Simulation summary

formula; case; functional; remark; result
a single Na adatom on bare tetragonal W2N(001), of the β-Mo2N type; -; RPBE; "the same calculation in r2SCAN+rVV10 missed its lab check on metal adatoms; the surface is metastable, as it has a lower form"; adsorption energy from the free atom (negative if bound) -1.411 eV
F on Se's site in free-standing monolayer WSe2 (2H) under 4% biaxial tension; -; HSE06; such values missed their lab check; "transition level above valence band (+1/0) 0.57 eV; transition level below conduction band (+1/0) 0.92 eV; transition level relative to the vacuum level (+1/0) -5.02 eV"
gaseous Cu(acac)(PF3); name: (acetylacetonato)(trifluorophosphine)copper; G0W0@ωB97X-D3(BJ)//ωB97X-D3(BJ); not checked against measurements; "binding energy of occupied level 19 (counted from the highest, with levels of like energy grouped) 16.8 eV; binding energy of occupied level 20 (counted from the highest, with levels of like energy grouped) 17.4 eV; binding energy of occupied level 21 (counted from the highest, with levels of like energy grouped) 17.9 eV; binding energy of occupied level 22 (counted from the highest, with levels of like energy grouped) 19.1 eV; binding energy of occupied level 23 (counted from the highest, with levels of like energy grouped) 19.2 eV; binding energy of occupied level 24 (counted from the highest, with levels of like energy grouped) 19.9 eV"
a-InGaZnO4 obtained at a quenching rate of 3 K ps⁻¹; Ga atom (bonded to 4 O at 1.81 to 1.88 Å) (the 2nd highest in coupling of 3 such), undefected host, quenched structure no. 6; LAK on r2SCAN geometries; "such values missed their lab check; a learned potential made the glass"; quadrupole coupling C_Q of ⁷¹Ga -11.7 MHz